DFT results

Compound; System; Functional; Remark; Result
a-InGaZnO4 (6.9 OH/nm²); "band of the Ga-O stretch of O bonded to Ga and Si (mixed with the Si-O stretch of O bonded to Ga and Si; one mode per cell) at the reacting site after the step O-H* + SiH3(NiPr2) → O-SiH3* + HNiPr2, 1.2 nm² supercell"; PBEsol; "not checked against measurements; one small patch, and a learned potential made the glass; the product may have lower forms; rough, from few k-points"; IR intensity per cell summed over both in-plane directions 18 km/mol
Mo(110) with no preadsorbed species; "band of the bend of CH bonded to two C and two Mo (mixed with the skeletal bend at CH bonded to two C and two Mo; bend of CH bonded to two C and Mo; the 5th highest in wavenumber of 5 such; one mode per cell) at the reacting site after the step C5H5* → C5H4* + H* (earlier: Cp is adsorbed alone), 1.1 nm² supercell"; PBEsol; "not checked against measurements; the product may have lower forms"; infrared band strength per cell for out-of-plane polarisation 2.4 km/mol
α-cristobalite SiO2(101) with 4.9 single silanols per nm²; band of the bend of OH bonded to Zr (2 modes per cell) at the reacting site before the step Zr-O-H* + Hf(NMe2)4 → Zr-O-Hf(NMe2)3* + HNMe2 (earlier: ZrCl4 binds at O-H and loses Cl as HCl, then H2O replaces the grafted group's Cl with OH, releasing HCl (three times)), 1.6 nm² cell; r2SCAN+rVV10; "not checked against measurements; less sure, as it couples to atoms that were held"; infrared band strength per cell for out-of-plane polarisation 3.3 km/mol
hydroxyl-covered (0001) face of alpha-Al2O3 with 15.3 bridged OH groups/nm²; "band of the bend of OH bonded to two Al (the 4th highest in wavenumber of 4 such; one mode per cell) at the reacting site after the step O-H* + Si(nPr)Cl3 → O-Si(nPr)Cl2* + HCl, 1.4 nm² supercell"; PBEsol; "not checked against measurements; the product may have lower forms; less sure, as it couples to atoms that were held"; infrared band strength per cell for out-of-plane polarisation 30 km/mol
AlN(10-10) with all Al on-top sites singly occupied by NH2 and all N on-top sites by H; band of the N-H stretch of hydrogen-bonded NH2 bonded to Al (one mode per cell) at the reacting site before the step N-H* + N-Hf(NH2)3* → (N)2Hf(NH2)2* + NH3 (earlier: HfCl4 binds at N-H and loses Cl as HCl, then NH3 replaces the grafted group's Cl with NH2, releasing HCl (three times)), 0.9 nm² supercell; r2SCAN+rVV10; not checked against measurements; infrared band strength per cell for out-of-plane polarisation 0.5 km/mol
Ru(0001), with a quarter layer of O in hcp hollows (2×2); "band of the antisymmetric Ru-O stretch of O bonded to four Ru (the higher in wavenumber of 2 such; one mode per cell) at the reacting site after the step RuCp2 → Ru(C5H5)* + C5H5*, 1.0 nm² supercell"; r2SCAN+rVV10; "not checked against measurements; the product may have lower forms"; infrared band strength per cell for out-of-plane polarisation 0.1 km/mol
otherwise H-terminated Si(001)-2×1; band of the rock of SiH3 bonded to Si (2 modes per cell) at the reacting site after the step Si2H6(g) → SiH3* + SiH3* (at the two atoms of one dimer (bare Si and bare C)), 2.4 nm² supercell; r2SCAN+rVV10; "not checked against measurements; the product may have lower forms"; infrared band strength per cell for out-of-plane polarisation 0.0 km/mol
Si0.5Ge0.5(100), with OH on each dimer's Si and H on its Ge, on alternate sides of the row; "band of the antisymmetric Hf-Cl stretch of Cl bonded to Hf (mixed with the motion of the slab's own bonds; 2 modes per cell) at the reacting site after the step O-H* + HfCl4 → O-HfCl3* + HCl, 1.2 nm² supercell"; PBEsol; "not checked against measurements; one random arrangement of the alloy; the product may have lower forms; less sure, as it couples to atoms that were held; rough, from few k-points"; IR intensity per cell summed over both in-plane directions 120 km/mol
Ir(111) with no preadsorbed species; "band of the skeletal bend at N bonded to two C and two Ir (mixed with the rock of CH3 bonded to N; the higher in wavenumber of 2 such; one mode per cell) at the reacting site after the step SiMe3* → SiMe2* + Me* (earlier: SiMe3(NMe2) dissociates at its bond to NMe2), 1.0 nm² supercell"; r2SCAN+rVV10; "not checked against measurements; the product may have lower forms"; infrared band strength per cell for out-of-plane polarisation 0.0 km/mol
β-Si3N4(0001) with 6.0 NH2 and 6.0 NH per nm²; band of the rock of BH2 bonded to B and N (one mode per cell) at the reacting site after the step N-H* + B2H6 → N-B2H5* + H2, 1.5 nm² cell; rev-vdW-DF2; "not checked against measurements; the product may have lower forms"; infrared band strength per cell for out-of-plane polarisation 0.6 km/mol
Rh(111) with no preadsorbed species; "band of the C-H stretch of CH bonded to two C and Rh (the lower in wavenumber of 2 such; one mode per cell) at the reacting site before the step C5H5* + H* → CpH (earlier: CpH dissociates at a bond to H), 1.0 nm² supercell"; PBEsol; not checked against measurements; infrared band strength per cell for out-of-plane polarisation 0.1 km/mol
bare Al(111); "band of the C-C stretch of CH3 bonded to C (mixed with the wag of CH2 bonded to C and Ru; rock of CH2 bonded to C and Ru; the higher in wavenumber of 2 such; one mode per cell) at the reacting site after the step Ru(dmbd)(CO)3 → Ru(dmbd)(CO)2* + CO* (dmbd = 2,3-dimethylbutadiene), 1.1 nm² cell"; rev-vdW-DF2; "not checked against measurements; the product may have lower forms"; infrared band strength per cell for out-of-plane polarisation 0.1 km/mol
H-terminated Ge(100)-(2×1) (one H per dimer atom); "band of the C-C stretch of CH3 bonded to C (mixed with the rock of CH3 bonded to C; one mode per cell) at the reacting site after the step Ge-H* + Hf(NEtMe)4 → Ge-NEtMe* + HfH(NEtMe)3, 1.3 nm² supercell"; PBEsol; "not checked against measurements; the product may have lower forms; rough, from few k-points"; IR intensity per cell summed over both in-plane directions 1.3 km/mol
hydroxylated m-HfO2(-111) with 2.3 terminal and 2.3 bridging OH groups per nm²; "band of the bend of OH bonded to Al and Hf (mixed with the Al-C stretch of CH3 bonded to Al and Hf; the lower in wavenumber of 2 such; one mode per cell) at the reacting site after the step O-H* + AlMe3 → O-AlMe2* + CH4, 1.3 nm² supercell"; rev-vdW-DF2; "not checked against measurements; the product may have lower forms"; infrared band strength per cell for out-of-plane polarisation 2.0 km/mol